Simulation summary

TiZnCuKSe3S [P1], substitutional phosphorus impurity at the sulfur site (PS); the study of a defect (r²SCAN, against HSE06's band edges, with one trapped carrier's self-interaction removed); ΔH_f of the defect at E_F = E_VBM + E_g/2 in its most favorable growth limit 2.37 eV
SiBCP [P3m1], interstitial hydrogen (H_i); the study of a defect (r²SCAN+rVV10, against HSE06's band edges); ΔH_f of the defect at E_F = E_VBM + E_g/2 in its most favorable growth limit 2.24 eV
antiperovskite Sr3SnO [Pm-3m], interstitial H; the study of a defect (r²SCAN+rVV10, against HSE06's band edges); ΔH_f of the defect at E_F = E_VBM + E_g/2 in its most favorable growth limit 1.20 eV
hafnon (HfSiO4), interstitial hydrogen (H_i); the study of a defect (r²SCAN, against HSE06's band edges); ΔH_f of the defect at E_F = E_VBM + E_g/2 in its most favorable growth limit 1.79 eV
Li3MgCd2Te3Br3 [Pmn21], Se on Br's site; the study of a defect (r²SCAN, against HSE06's band edges, with one trapped carrier's self-interaction removed); ΔH_f of the defect at E_F = E_VBM + E_g/2 in its most favorable growth limit -0.15 eV
ScSbS3 [Pnma], substitutional magnesium impurity at the scandium site (MgSc); the study of a defect (r²SCAN+rVV10, against HSE06's band edges); ΔH_f of the defect at E_F = E_VBM + E_g/2 in its most favorable growth limit 0.30 eV
Hf2GeSiO8 [I-4m2], interstitial Ag; the study of a defect (r²SCAN, against HSE06's band edges); ΔH_f of the defect at E_F = E_VBM + E_g/2 in its most favorable growth limit 4.89 eV; silver interstitial defect formation energy relative to the pure element, with the Fermi level at midgap 4.89 eV
wurtzite BN, interstitial hydrogen (H_i); the study of a defect (r²SCAN, against HSE06's band edges); ΔH_f of the defect at E_F = E_VBM + E_g/2 in its most favorable growth limit 5.42 eV
Mo3As5Te2 [I4/mmm], interstitial hydrogen (H_i); the study of a defect (r²SCAN+rVV10, against HSE06's band edges); ΔH_f of the defect at E_F = E_VBM + E_g/2 in its most favorable growth limit 1.39 eV
TaGaSr2O6 [I4/m], substitutional sodium impurity at the strontium site (NaSr); the study of a defect (r²SCAN, against HSE06's band edges, with one trapped carrier's self-interaction removed); ΔH_f of the defect at E_F = E_VBM + E_g/2 in its most favorable growth limit -0.33 eV
Na3SbO [Cmc21], interstitial H; the study of a defect (r²SCAN+rVV10, against HSE06's band edges); ΔH_f of the defect at E_F = E_VBM + E_g/2 in its most favorable growth limit 1.29 eV
perovskite HfSrS3, substitutional sodium impurity at the strontium site (NaSr); the study of a defect (r²SCAN, against HSE06's band edges); ΔH_f of the defect at E_F = E_VBM + E_g/2 in its most favorable growth limit 0.64 eV
Mg4N2S [Fd-3m], vacancy on the magnesium sublattice (VMg); the study of a defect (r²SCAN+rVV10, against HSE06's band edges, with one trapped carrier's self-interaction removed); ΔH_f of the defect at E_F = E_VBM + E_g/2 in its most favorable growth limit 3.98 eV
V2Tl3RbO7 [P3m1], substitutional nitrogen impurity at the oxygen site (N_O); the study of a defect (r²SCAN, against HSE06's band edges, with one trapped carrier's self-interaction removed); ΔH_f of the defect at E_F = E_VBM + E_g/2 in its most favorable growth limit 1.87 eV
TaCu2AgTe2S2 [Cmm2], interstitial hydrogen (H_i); the study of a defect (r²SCAN, against HSE06's band edges); ΔH_f of the defect at E_F = E_VBM + E_g/2 in its most favorable growth limit 1.99 eV
Be3Zn2Te5 [C2], interstitial hydrogen (H_i); the study of a defect (r²SCAN, against HSE06's band edges); ΔH_f of the defect at E_F = E_VBM + E_g/2 in its most favorable growth limit 1.65 eV